[AFQMC] M-carbon (C): cohesive energy E_c = 7.321 eV/atom [lab value: C (phase not stated): cohesive energy 716.67 kJ/mol (sublimation enthalpy at 298 K, not 0 K)]
[AFQMC] AgAlS2 in R-3m: cohesive energy E_c = 4.015 eV/atom
[AFQMC] SbPS₂Se₂ in P1: cohesive energy E_c = 3.075 eV/atom
[AFQMC] LiNCO in R3m: cohesive energy E_c = 5.235 eV/atom
[AFQMC] LiCN in Pmmn: cohesive energy E_c = 5.022 eV/atom
[AFQMC] Ba2HFBr2 in P-4m2: cohesive energy E_c = 4.208 eV/atom
[AFQMC] MgCdS2 in P-4m2: cohesive energy E_c = 3.403 eV/atom
[AFQMC] AlInPAs in P3m1: cohesive energy E_c = 3.626 eV/atom
[AFQMC] RbCN in Pmmn: cohesive energy E_c = 4.811 eV/atom
[AFQMC] SbNO in I2₁2₁2₁: cohesive energy E_c = 3.444 eV/atom
[AFQMC] Bi₂O₃ in R3m: cohesive energy E_c = 3.844 eV/atom [lab value: Bi2O3 (P21/c): cohesive energy 1735.6 kJ/mol (298 K, enthalpy of atomisation at 298.15 K)]
[AFQMC] GaAgS₂ in P3m1: cohesive energy E_c = 3.483 eV/atom
[AFQMC] CaOF in C2/m: cohesive energy E_c = 4.981 eV/atom
[AFQMC] AlZnPSe in R3m: cohesive energy E_c = 3.584 eV/atom